We ran r2SCAN on r2SCAN+rVV10 geometries on HfS2 (P-3m1) with V on 2.08% of the Hf sites (3.1×10²⁰ cm⁻³) (bulk layered crystal, periodic array of neutral dopants, at the undoped r2SCAN+rVV10 lattice, no spin-orbit coupling) (remark: not checked against measurements; other states lie between the host-like edges) and found that its theoretical change in the band gap on doping (between the host-like band edges) is 0.016 eV.

When N-doped InSb (F-43m, 4.5×10²⁰ cm⁻³, 3.12% of Sb sites substituted) (periodic doping, neutral charge state, lattice vectors held at pristine r2SCAN+rVV10 values, SOC off) is calculated with TASK on r2SCAN geometries (remark: the same calculation in HSE06 missed its lab check; the doped cell's gap is inverted; the doped cell is a semimetal), the theoretical change in the band gap on doping (between the host-like band edges) is -0.540 eV.

We ran r2SCAN on r2SCAN+rVV10 geometries on γ-InSe (R3m) with 3.12 at.% of the Se sublattice occupied by Cl (5.3×10^20 cm^-3) (layered bulk, periodic neutral impurities, site with 3 In neighbors in the layer's upper half (z), cell held at the host r2SCAN+rVV10 lattice, SOC neglected) (remark: the same calculation in HSE06 missed its lab check) and found that its theoretical change in the band gap on doping (between the host-like band edges) is -0.028 eV.

When heavily magnesium-doped InAlP₂ (P-4m2) with 12.5% indium-site substitution (1.4×10²¹ cm⁻³) (ordered alloy, periodically repeated neutral dopants, lattice constants fixed at the undoped r2SCAN values, no SOC) is calculated with LAK on r2SCAN geometries (remark: the same calculation in HSE06 missed its lab check), the theoretical change in the band gap on doping (between the host-like band edges) is 0.050 eV.

When MgZnO₂ (Pmc21) with 12.5% of the Mg sites occupied by Al (2.6×10²¹ cm⁻³) (ordered alloy, periodically repeated neutral dopants, lattice constants fixed at the undoped r2SCAN values, no SOC) is calculated with LAK on r2SCAN geometries (remark: the same calculation in HSE06 missed its lab check), the theoretical change in the band gap on doping (between the host-like band edges) is -0.053 eV.

When 4H-SiC (space group P6₃mc) in which Mg replaces 2.78% of the C atoms (1.3×10²¹ cm⁻³) (periodic array of neutral dopants, site beside 4 Si (quasi-cubic), at the undoped r2SCAN lattice, site symmetry 1, no spin-orbit coupling) is calculated with HSE06 on r2SCAN geometries (remark: not checked against measurements; another form is close in energy, and other methods may prefer it; other states lie between the host-like edges), the theoretical change in the band gap on doping (between the host-like band edges) is 0.301 eV and the theoretical gap between the doped cell's filled and empty bands (at the sampled k-points) is 0.988 eV.

We ran TASK on r2SCAN geometries on rutile-phase GeO₂ (space group P42/mnm) with 4.17% of the Ge atoms replaced by Hf (1.5×10²¹ cm⁻³) (neutral dopants in a periodic supercell, undoped r2SCAN lattice parameters, without SOC) (remark: the same calculation in HSE06 missed its lab check) and found that its theoretical change in the band gap on doping (between the host-like band edges) is 0.220 eV.

We ran r2SCAN on anatase TiO₂:W (I41/amd) with W_Ti on 6.25% of Ti sites, 1.8×10²¹ cm⁻³ (neutral dopants in a periodic supercell, undoped r2SCAN lattice parameters, without SOC) (remark: the same calculation in HSE06 missed its lab check) and found that its theoretical change in the band gap on doping (between the host-like band edges) is 0.045 eV.

When Te-doped InSb (F-43m, 4.5×10²⁰ cm⁻³, 3.12% of Sb sites substituted) (periodic doping, neutral charge state, lattice vectors held at pristine r2SCAN+rVV10 values, SOC off) is calculated with TASK on r2SCAN geometries (remark: the same calculation in HSE06 missed its lab check), the theoretical change in the band gap on doping (between the host-like band edges) is -0.004 eV.

We ran r2SCAN on GaAs (F-43m) with Hf on 3.12% of the Ga sites (6.9×10²⁰ cm⁻³) (periodic array of neutral dopants, at the undoped r2SCAN lattice, no spin-orbit coupling) (remark: the same calculation in HSE06 missed its lab check; dopant states pin the Fermi level, so the carrier count is an estimate) and found that its theoretical change in the band gap on doping (between the host-like band edges) is 0.148 eV.

When Zn₂SnO₄ (P₄₁₂₂) doped with W on 6.25% of the Sn sites (7.7×10²⁰ cm⁻³) (neutral dopants in a periodic supercell, undoped r2SCAN lattice parameters, without SOC) is calculated with r2SCAN (remark: the same calculation in HSE06 missed its lab check; dopant states pin the Fermi level, so the carrier count is an estimate), the theoretical change in the band gap on doping (between the host-like band edges) is 0.057 eV.

When Zn₂SnO₄ (P₄₁₂₂) with 3.12% of the O sites occupied by F (1.5×10²¹ cm⁻³) (supercell with periodic neutral dopants, first shell 3 Zn and 1 Sn, lattice vectors of the undoped host (r2SCAN), local symmetry 1, scalar-relativistic (no SOC)) is calculated with LAK on r2SCAN geometries (remark: the same calculation in HSE06 missed its lab check; another form is close in energy, and other methods may prefer it), the theoretical change in the band gap on doping (between the host-like band edges) is -0.074 eV.

We ran r2SCAN on Ca-doped GaSb (F-43m, 5.5×10²⁰ cm⁻³, 3.12% of Ga sites substituted) (periodic array of neutral dopants, undoped r2SCAN+rVV10 lattice, site symmetry 3m, no SOC) (remark: the same calculation in HSE06 missed its lab check; another form is close in energy, and other methods may prefer it) and found that its theoretical change in the band gap on doping (between the host-like band edges) is -0.020 eV.

When Ga-doped InAs (F-43m, 5.6×10²⁰ cm⁻³, 3.12% of In sites substituted) (periodic doping, neutral charge state, lattice vectors held at pristine r2SCAN+rVV10 values, SOC off) is calculated with LAK on r2SCAN geometries (remark: the same calculation in HSE06 missed its lab check), the theoretical change in the band gap on doping (between the host-like band edges) is -0.031 eV.

When Te-doped InN (P63mc, 6.25% of N sites substituted, 2.0×10²¹ cm⁻³) (neutral dopants in a periodic supercell, undoped r2SCAN lattice parameters, without SOC) is calculated with TASK on r2SCAN geometries (remark: the same calculation in HSE06 missed its lab check), the theoretical change in the band gap on doping (between the host-like band edges) is -0.319 eV.

We ran LAK on r2SCAN geometries on AlAs (F-43m) with Te on 1.56% of the As sites (3.4×10²⁰ cm⁻³) (periodic array of neutral dopants, at the undoped r2SCAN lattice, no spin-orbit coupling) (remark: the same calculation in HSE06 missed its lab check) and found that its theoretical change in the band gap on doping (between the host-like band edges) is -0.006 eV.